Crystal; Space group; System; Functional; Remark; Result
a-InGaZnO (In:Ga:Zn = 5:1:3); -; "O atom (bonded to 2 In and 2 Zn; 2.70 Å from the defect) at interstitial H (charge -1; as H on metal; nearest metals In at 1.8 Å, In at 1.9 Å, Zn at 2.7 Å, Zn at 3.4 Å and In at 3.4 Å)"; LAK on r2SCAN geometries; "such values missed their lab check; a learned potential made the glass; usually not the lowest form at this charge; includes a lasting rearrangement of the glass"; C_Q(¹⁷O) 2.63 MHz
gallium nitride; -; Sc_Ga-V_Ga complex, defect charge -2, electron spin 1/2, point symmetry ~C1; DD-PBE0 on HSE06 geometries; -; "total net spin on gallium atoms -0.01 electrons; total net spin on nitrogen atoms 1.01 electrons; total net spin on scandium atoms 0.00 electrons"
a Si dangling bond (backed by three N) with Sb in place of the Si near the interface of Si3N4 on the polar faces of GaN; -; 5.1 Å into the amorphous Si3N4 from interface 2, the N face, (000-1), of GaN against Si3N4; HISS; "one site in one model; not checked against measurements"; passivation reaction energy (negative if exothermic) exchanging atoms with rhombohedral Sb and Si (Fermi level at mid-gap of GaN) 1.69 eV
reaction Ru(CH2CHCHCH2)(PhEt)* → Ru(PhEt)* + CH2CHCHCH2* on Ru(10-15) precovered with 1.2 PhEt per nm²; -; 1.69 nm² cell, PhEt: ethylbenzene; r2SCAN+rVV10//rev-vdW-DF2; "the same calculation in rev-vdW-DF2 missed its lab check on clean surfaces' barriers; the barrier may be too high, as the path starts above the reactants' lowest state; the saddle has no imaginary mode on a rigid slab"; apparent activation barrier, referenced to the gas-phase reactant -4.68 eV
HCl-covered 4H-SiC(11-20) (14.9 HCl per nm², starting from the bare surface); -; surface unit cell of 1.07 nm²; r2SCAN+rVV10; a rebuilt layer, which a real surface needn't reach; "avg. Bader partial charge prior to modification, surface C binding 1 added H -2.82 e; Q_Bader (mean, after modification) of surface C bonded to 1 added H -2.22 e; pre-modification average C–Si back-bond distance (bonds that remain unbroken) at surface C sites that bind 1 added H 1.843 Å; mean d(C–Si) of intact back bonds, post-modification, surface C with 1 added H 1.869 Å"
beta-Ga2O3; C2/m; Li on Ga's site next to Ti on Ga's site, in its lowest form at each charge; HSE06; "the supercell may bias an open shell's anisotropy; not checked against measurements"; "minimum principal component of the elastic dipole tensor, charge state +1, Fermi level at the valence band maximum (positive for expansion) 0.1 eV; second-largest principal value of the elastic dipole tensor P_ij at q = +1 with the Fermi level at the valence band edge (positive sign for expansion) 4.0 eV; largest elastic dipole eigenvalue at charge +1, Fermi energy at the valence-band maximum (positive if the lattice expands) 9.4 eV"
In3AlAs4; P-43m; Nb on In's site, an ordered alloy; r2SCAN+rVV10; the spin is unsure; "number of unpaired electrons (q = +2) 0.0; number of unpaired electrons (q = +1) 1; number of unpaired electrons (q = 0) 2; Nb site-projected magnetic moment inside the PAW augmentation sphere, defect charge +1 0.76 Bohr magnetons; Nb site-projected magnetic moment inside the PAW augmentation sphere, defect charge 0 1.34 Bohr magnetons"
cadmium telluride; -; Cl_Te-Na_Cd complex, charge 0, C3v symmetry, local vibrational mode: the highest of 2, shared by the defect's Cl and Na; RPBE at r2SCAN's lattice; the cell may be too small; harmonic wavenumber for a supercell of 64 lattice sites with single-k-point sampling 229 1/cm
V_N defect in the interface region of Si3N4 on Si(001); -; depth in a-Si3N4 = 0.3 Å, relative to interface 1; HSE06; "one site in one model; one charge is only metastable; the defect moves or rebonds away from this site; the carrier is trapped on other atoms nearby; this method missed its lab check"; thermodynamic transition level ε(+1/0) relative to the Si valence band maximum 3.95 eV
substitutional hafnium (Hf_In) near the interface in an amorphous HfO2-on-In2O3 stack, both layers amorphous; -; 3.0 Å from interface 1 in a-In2O3, coordinated by 6 O; TASK; "one site in one model; one charge is only metastable; the glass itself may hold the carrier"; thermodynamic charge-state transition energy (+2/+1) measured from the valence band top of amorphous In2O3 -0.50 eV
cubic yttrium oxide; Ia-3; vacancy-mediated magnesium diffusion on the yttrium sublattice, path: the lowest for long-range travel, charge -4; HSE06; "the pair may not be bound; a rival form or path lies close; not checked against measurements"; "ΔP_min, lowest principal value of the transition-state elastic dipole tensor less the orientational average of the ground-state one (P > 0 for expansion) -9.4 eV; second-largest eigenvalue of the migration dipole tensor P_sad − ⟨P_gs⟩, ground state averaged over its orientations, positive sign for dilation -5.4 eV; highest principal value of the activation elastic dipole tensor (saddle point minus orientation-averaged ground state, positive for expansion) 5.2 eV"
diffusion of P along the Ir(111)–α-quartz SiO2(0001) coincidence boundary, SiO2 being O-terminated; -; 13:4 coincidence cell, rotation angle 13.9°, SiO2 strained by -0.4% and -0.4%; RPBE; "the same calculation in r2SCAN missed its lab check; an idealized interface; metastable, as the host can rebuild around the defect"; energy of the P interstitial/interstitialcy relative to the lowest-energy P configuration there 0.00 eV
reaction HfSi(s) + SiH4(g) → HfSi2(s) + 2 H2(g); -; -; r2SCAN+rVV10//rev-vdW-DF2; not checked against measurements; "reaction energy (electronic) -0.18 eV; reaction free energy at 200 °C with each gas at 1 bar -0.71 eV; reaction free energy at 300 °C with each gas at 1 bar -0.81 eV; reaction free energy at 400 °C with each gas at 1 bar -0.91 eV"
germanium; -; P_Ge-V_Ge complex, most favourable atomic arrangement for each defect charge; HSE06; -; "lowest principal value of the force dipole tensor at defect charge q = 0 (positive when it dilates the crystal) -20.4 eV; intermediate principal elastic dipole component, charge 0 (sign convention: positive = expansive) -8.8 eV; largest eigenvalue of the defect force-dipole tensor at charge 0 (positive when the defect expands the lattice) 1.3 eV"
single W interstitial in borosilicate glass containing four B per 15 Si atoms; -; q = 0 e, averaged over the simulation cells; DD-PBE0 on r2SCAN geometries; "not checked against measurements; the glass is a bond-switching model; a saddle is unconfirmed"; diffusion barrier for 10 Å of travel starting at the global-minimum site 3.84 eV
HCHO* → CH2* + O* on Ir(111) at an hfac precoverage of 1.9 nm⁻²; -; 1.61 nm² cell, hfac: hexafluoroacetylacetonate; optB88-vdW//rev-vdW-DF2; not checked against measurements; reaction energy with each species adsorbed separately -0.04 eV
gaseous Co(NH2)(chd); -; name: amido(1,3-cyclohexadiene)cobalt; binary-encounter-Bethe (BEB) theory on G0W0 levels//ωB97X-D3(BJ); "not checked against measurements; a ground state's spin is unsure"; "σ_max (total electron-impact ionization) 22.5 Å²; electron energy E_max at peak ionization cross section 81 eV"
interstitial-type O defect near the boundary of non-crystalline HfO2 on non-crystalline SiO2; -; d = 5.0 Å into a-SiO2 (interface 1), coordination 1 O + 1 Si for charge 0 and 2 Si for charge -2; r²SCAN; "one site in one model; the same calculation in HSE06 missed its lab check"; thermodynamic charge-state transition energy (0/-2) measured from the valence band top of amorphous HfO2 2.64 eV
gaseous HfCl3(OCH2CF3); -; name: trichloro(2,2,2-trifluoroethoxo)hafnium; G0W0@ωB97X-D3(BJ)//ωB97X-D3(BJ); not checked against measurements; "IE of occupied level 7, numbered from the top with degenerate levels merged 13.3 eV; IE of occupied level 8, numbered from the top with degenerate levels merged 13.9 eV; IE of occupied level 9, numbered from the top with degenerate levels merged 15.3 eV; IE of occupied level 10, numbered from the top with degenerate levels merged 15.8 eV; IE of occupied level 11, numbered from the top with degenerate levels merged 16.1 eV; IE of occupied level 12, numbered from the top with degenerate levels merged 17.1 eV"
Ta2C; P-3m1; Os on Ta's site, rich limits set by the pure elements or spontaneous vacancies, ignoring other compounds; RPBE on r2SCAN geometries; not checked against measurements; "solution energy of Os under Ta-rich conditions, relative to bulk Os 1.78 eV; solution energy of Os under C-rich conditions, relative to bulk Os 0.79 eV"
ordered Mg0.25Zn0.75Se; P-43m; C_Mg, ordered alloy; G0W0@r2SCAN + r2SCAN relaxation energies; "a charge may not be stable; the host's gap may be too narrow; not converged with the cell's size; not checked against measurements"; "(+1/0) CTL above the VBM 1.47 eV; (0/−1) CTL above the VBM 1.72 eV; (−1/−2) CTL above the VBM 2.62 eV"
antipolar orthorhombic (Pbca) Hf0.5Zr0.5O2 with Lu on 6.25% of the cation sites and compensating vacancies on 1.56% of the O sites; -; clamped to the polar phase's (001) plane at -2% biaxial strain, in its own lowest orientation, one quasi-random Hf15Zr15Lu2O63 cell; GGA-PBEsol; not checked against measurements; energy difference from the polar Pca2_1 film, E − E_film(Pca2_1) -40.6 meV per formula unit
reaction Ni(dmap)2* → Ni(CH3N(CH3)CH2C(CH3)O)(dmap)* + H* on Al/Ni-terminated NiAl(110) precovered with 1.2 dmap per nm²; -; 1.64 nm² cell, dmap: 1-dimethylamino-2-propoxide; r2SCAN+rVV10//rev-vdW-DF2; "the same calculation in rev-vdW-DF2 missed its lab check on clean surfaces' barriers; the layer has a lower arrangement that the search missed; the search may have missed a lower arrangement of the layer; any barrier to entering the layer is left out"; apparent activation barrier, referenced to the gas-phase reactant -0.61 eV
KTaO3; Pm-3m; cubic perovskite structure, in tension along [100], other stresses relaxed; r²SCAN; "this method missed its lab check; in r2SCAN an instability sets in before the peak"; "theoretical tensile strength, taken at the first true-stress peak 33.8 GPa; σ_ideal/E 0.077"
AlFI2 adspecies on the Al termination of Ni2Al3(10-11); -; -; detailed balance with unit sticking on rev-vdW-DF2; this method missed its lab check on binding energies; "common logarithm of the desorption rate coefficient k_des in s⁻¹ at 200 °C -11.8; common logarithm of the desorption rate coefficient k_des in s⁻¹ at 300 °C -6.8; common logarithm of the desorption rate coefficient k_des in s⁻¹ at 400 °C -3.4"
Sr-doped polar orthorhombic Hf0.5Zr0.5O2 (Pca2₁) with Sr on 3.12% of cation sites and charge-compensating vacancies on 1.56% of O sites; -; (001) film with ε_xx = ε_yy = +2% in the film plane, one Zr16Hf15SrO63 SQS supercell, all polar units switched together via the tetragonal phase; r2SCAN+rVV10; the tetragonal structure is no minimum here, so the path may pass by others; "average anion displacement relative to the cations 0.485 Å; effective charge of an anion over its travel -1.88 e"
a-InGaZnO (In:Ga:Zn = 1:4:1); -; "Ga atom (neighbours O at 1.83, 1.83, 1.85 and 1.89 Å; nearest metal Zn at 2.96 Å), defect-free quenched configuration #4"; HSE06 ΔSCF on r2SCAN geometries; "not checked against measurements; a learned potential made the glass"; Ga 2p core-level binding energy shift relative to the Ga average in the defect-free film -0.37 eV
Au on Si's site with added H near the interface of Si4O5N2 on Si(001); -; 3.4 Å into the Si from interface 1; HSE06; "one site in one model; not checked against measurements"; "thermodynamic transition level ε(+1/0) relative to the Si valence band maximum 0.02 eV; thermodynamic transition level ε(0/-1) relative to the Si valence band maximum 0.73 eV"
Ni(CO)4 adsorbed on Si-terminated NiSi2(111) precovered with 5.2 CH3 per nm²; -; 1.15 nm² cell; r2SCAN+rVV10//rev-vdW-DF2; the same calculation in rev-vdW-DF2 missed its lab check on clean surfaces; "E_ads (negative if bound) -0.43 eV; shift in adsorption energy vs. the clean surface (positive if weaker) 0.00 eV"
molybdenum at the coincidence-lattice interface between Ru(0001) and the N-terminated (0001) face of WC-type TaN; -; 1.01 nm² of interface per solute atom, surface cell ratio 16:13, relative rotation 13.9°, residual TaN strain 2.2% / 2.2%; r²SCAN; "not checked against measurements; an idealized interface, with no sites tried inside the TaN; the fracture surfaces are metastable"; solute free-surface segregation energy, Ru fracture surface vs bulk Ru substitutional site (negative if favourable) -0.41 eV
zirconium disilicide; Cmcm; diffusion of interstitial fluorine, at the highest-energy saddle point for 3D diffusion, F coordinated by 2 Si and 2 Zr; r²SCAN; rough, from a coarse k-mesh; Ω_rel 14.7 Å3
the reaction Ni(iPr-dad)2* → Ni(CH3CH(CH3)NCHCHNC(CH3)CH3)(iPr-dad)* + H* on Ni/Si-terminated NiSi(111) precovered with 7.8 Ni per nm²; -; 1.54 nm² cell, iPr-dad: 1,4-diisopropyl-1,4-diazabutadiene; rev-vdW-DF2; "this method missed its lab check on clean surfaces' barriers; the barrier may be too high, as the path starts above the reactants' lowest state; it binds differently on the clean surface"; transition-state energy relative to that on the clean surface, both referenced to the gas phase -0.49 eV